[r2SCAN with HSE06 band edges] sinoite (disilicon dinitride oxide), Ga substituting for Si (Ga_Si), in the growth that favours it most (remark: further charges may be stable): formation energy with Fermi level in mid gap = 0.93 eV
[r2SCAN] Fe3Ir (P4/mmm), (001) surface, ending in half a plane of Fe over FeIr: tensile surface stress averaged over directions = 2.5 N/m